Computed values

## LiTlO (space group No. 166)
rev-vdW-DF2 results
density: 8.01 g/cm³
energy above competing phases: 15 meV/atom